DFT results

formula; space group; system; experimental value; method; remark; result
Al3ScO6; R3; -; -; rigid-ion Morse (force field); -; "G_VRH 111.8 GPa; isotropic Young's modulus in the Voigt–Reuss–Hill (VRH) scheme 291.7 GPa; elastic stiffness c11 442.0 GPa; elastic stiffness c12 183.1 GPa; elastic stiffness c13 145.0 GPa; elastic stiffness c33 413.8 GPa"
WMoN2; P4/mmm; -; -; PET-OMat-S (machine-learned potential); -; "G_VRH 84.87 GPa; isotropic Young's modulus in the Voigt–Reuss–Hill (VRH) scheme 236.4 GPa; elastic stiffness c11 472.6 GPa; elastic stiffness c12 371.9 GPa; elastic stiffness c13 256.3 GPa; elastic stiffness c33 595.1 GPa"
In4NPAs2; R3m; -; -; PET-MAD-S 1.6 (machine-learned potential); -; "G_VRH 28.45 GPa; isotropic Young's modulus in the Voigt–Reuss–Hill (VRH) scheme 75.07 GPa; elastic stiffness c11 108.8 GPa; elastic stiffness c12 49.91 GPa; elastic stiffness c13 42.38 GPa; elastic stiffness c33 138.0 GPa"
Pt4GeSi3; Pm; -; -; MACE-MPA-0 (machine-learned potential); -; "G_VRH 60.91 GPa; isotropic Young's modulus in the Voigt–Reuss–Hill (VRH) scheme 164.4 GPa; isotropic Poisson ratio (VRH) 0.350; longitudinal sound speed in the polycrystalline material 4.594 km s⁻¹; polycrystalline transverse sound velocity 2.208 km s⁻¹; θD from the mean sound velocity 296.0 K"
BiSb3Se2Te4; Pm; -; -; PET-MAD-S 1.6+D3(BJ) (machine-learned potential); -; "G_VRH 17.20 GPa; isotropic Young's modulus in the Voigt–Reuss–Hill (VRH) scheme 43.10 GPa; isotropic Poisson ratio (VRH) 0.253"
Ti2ZrHfSe8; Pm; -; -; MACE-MPA-0+D3(BJ) (machine-learned potential); -; "G_VRH 30.97 GPa; isotropic Young's modulus in the Voigt–Reuss–Hill (VRH) scheme 81.17 GPa; isotropic Poisson ratio (VRH) 0.310; longitudinal sound speed in the polycrystalline material 4.165 km s⁻¹; polycrystalline transverse sound velocity 2.183 km s⁻¹; θD from the mean sound velocity 262.5 K"
Cd4S2SeTe; P3m1; -; -; MACE-MPA-0 (machine-learned potential); -; "G_VRH 13.66 GPa; isotropic Young's modulus in the Voigt–Reuss–Hill (VRH) scheme 36.93 GPa; elastic stiffness c11 58.93 GPa; elastic stiffness c12 34.54 GPa; elastic stiffness c13 28.42 GPa; elastic stiffness c33 73.75 GPa"
B1 lead telluride; -; -; shear modulus 21.1 GPa (300 K, ultrasonic pulse-echo), Young's modulus 56 GPa (cubic, 293 K, polycrystal average from single-crystal data), C11 105.3 GPa (altaite, 298 K), C12 7.7 GPa (300 K), C44 13.43 GPa (single crystal, 303.2 K); DFT (PBEsol); -; "G_VRH 27.27 GPa; isotropic Young's modulus in the Voigt–Reuss–Hill (VRH) scheme 68.04 GPa; elastic stiffness c11 126.1 GPa; elastic stiffness c12 4.31 GPa; elastic stiffness c44 14.85 GPa"
MgSnO2; Pm; -; -; PBE+D3(BJ); -; "G_VRH 19.88 GPa; isotropic Young's modulus in the Voigt–Reuss–Hill (VRH) scheme 50.91 GPa; isotropic Poisson ratio (VRH) 0.280; longitudinal sound speed in the polycrystalline material 3.899 km s⁻¹; polycrystalline transverse sound velocity 2.155 km s⁻¹"
AgW; Cmmm; -; -; EAM (force field); doubtful: the cell is unstable against strain in DFT; "G_VRH 64.29 GPa; isotropic Young's modulus in the Voigt–Reuss–Hill (VRH) scheme 174.8 GPa; isotropic Poisson ratio (VRH) 0.359; longitudinal sound speed in the polycrystalline material 4.539 km s⁻¹; polycrystalline transverse sound velocity 2.126 km s⁻¹; θD from the mean sound velocity 277.0 K"
GeBiSb3Se7; P3m1; -; -; DFT-LDA; doubtful; "G_VRH 33.05 GPa; isotropic Young's modulus in the Voigt–Reuss–Hill (VRH) scheme 81.47 GPa; elastic stiffness c11 108.1 GPa; elastic stiffness c12 27.79 GPa; elastic stiffness c13 32.49 GPa; elastic stiffness c33 65.55 GPa"
Ga4SbAs2P; P-42m; -; -; GFN1-xTB (tight binding); -; "G_VRH 28.47 GPa; isotropic Young's modulus in the Voigt–Reuss–Hill (VRH) scheme 73.66 GPa; elastic stiffness c11 86.27 GPa; elastic stiffness c12 45.67 GPa; elastic stiffness c13 46.26 GPa; elastic stiffness c33 86.75 GPa"
Ti4C3N; Pm-3m; -; -; PET-OMat-S (machine-learned potential); -; "G_VRH 177.5 GPa; isotropic Young's modulus in the Voigt–Reuss–Hill (VRH) scheme 430.8 GPa; elastic stiffness c11 508.8 GPa; elastic stiffness c12 121.9 GPa; elastic stiffness c44 167.6 GPa"
WSiC2; Pm; -; -; PET-OMAD-S (machine-learned potential); -; "G_VRH 86.44 GPa; isotropic Young's modulus in the Voigt–Reuss–Hill (VRH) scheme 230.1 GPa; isotropic Poisson ratio (VRH) 0.331; longitudinal sound speed in the polycrystalline material 6.358 km s⁻¹; polycrystalline transverse sound velocity 3.196 km s⁻¹; θD from the mean sound velocity 471.7 K"
wurtzite gallium arsenide; P6_3mc; -; GaAs (F-43m): shear modulus 47 GPa (polycrystal, 298 K), Young's modulus 117 GPa; DFT-LDA; -; "G_VRH 45.26 GPa; isotropic Young's modulus in the Voigt–Reuss–Hill (VRH) scheme 112.9 GPa; elastic stiffness c11 141.2 GPa; elastic stiffness c12 48.32 GPa; elastic stiffness c13 31.31 GPa"
SiFe2Al; Fm-3m; -; -; PET-OMat-S (machine-learned potential); -; "G_VRH 113.3 GPa; isotropic Young's modulus in the Voigt–Reuss–Hill (VRH) scheme 287.3 GPa; elastic stiffness c11 366.2 GPa; elastic stiffness c12 106.3 GPa; elastic stiffness c13 144.4 GPa; elastic stiffness c33 329.7 GPa"
SiGe; P-6m2; -; -; DFT-LDA; -; "G_VRH 61.26 GPa; isotropic Young's modulus in the Voigt–Reuss–Hill (VRH) scheme 148.4 GPa; elastic stiffness c11 178.8 GPa; elastic stiffness c12 46.60 GPa; elastic stiffness c13 29.36 GPa"
IrTiSr2O6; P4/mmm; -; -; MACE-MPA-0 (machine-learned potential); -; "G_VRH 74.44 GPa; isotropic Young's modulus in the Voigt–Reuss–Hill (VRH) scheme 195.1 GPa; elastic stiffness c11 269.2 GPa; elastic stiffness c12 129.3 GPa; elastic stiffness c13 116.5 GPa; elastic stiffness c33 278.0 GPa"
Hf2CaBaO6; P4mm; ordered P4mm structure with 67% unlike-atom pairs; -; MACE-MPA-0 (machine-learned potential); doubtful: the cell is unstable against strain in DFT; "G_VRH 54.33 GPa; isotropic Young's modulus in the Voigt–Reuss–Hill (VRH) scheme 144.5 GPa; isotropic Poisson ratio (VRH) 0.330; longitudinal sound speed in the polycrystalline material 5.454 km s⁻¹; polycrystalline transverse sound velocity 2.746 km s⁻¹; θD from the mean sound velocity 375.7 K"
TiMo3Se8; P-6m2; -; -; rVV10; -; "G_VRH 26.07 GPa; isotropic Young's modulus in the Voigt–Reuss–Hill (VRH) scheme 66.16 GPa; elastic stiffness c11 146.8 GPa; elastic stiffness c12 45.11 GPa; elastic stiffness c13 13.55 GPa; elastic stiffness c33 54.03 GPa"
Co3MnNb2; P6_3/mmc; -; -; PET-OMat-S (machine-learned potential); -; "G_VRH 99.66 GPa; isotropic Young's modulus in the Voigt–Reuss–Hill (VRH) scheme 255.6 GPa; elastic stiffness c11 333.7 GPa; elastic stiffness c12 118.8 GPa; elastic stiffness c13 122.1 GPa; elastic stiffness c33 370.3 GPa"
AlGa3As3Sb; P3m1; -; -; PET-OMat-S (machine-learned potential); -; "G_VRH 31.83 GPa; isotropic Young's modulus in the Voigt–Reuss–Hill (VRH) scheme 79.64 GPa; elastic stiffness c11 96.34 GPa; elastic stiffness c12 34.01 GPa; elastic stiffness c13 25.04 GPa; elastic stiffness c33 119.8 GPa"
bismuth thiophosphate; I-4; -; -; PET-OMAD-S+D3(BJ) (machine-learned potential); -; "G_VRH 17.74 GPa; isotropic Young's modulus in the Voigt–Reuss–Hill (VRH) scheme 46.91 GPa; elastic stiffness c11 83.20 GPa; elastic stiffness c12 34.47 GPa; elastic stiffness c13 34.28 GPa; elastic stiffness c33 44.64 GPa"
TaNbAsBi; Imm2; -; -; PET-OMAD-S (machine-learned potential); -; "G_VRH 63.38 GPa; isotropic Young's modulus in the Voigt–Reuss–Hill (VRH) scheme 165.6 GPa; isotropic Poisson ratio (VRH) 0.307; longitudinal sound speed in the polycrystalline material 4.401 km s⁻¹; polycrystalline transverse sound velocity 2.324 km s⁻¹; θD from the mean sound velocity 286.2 K"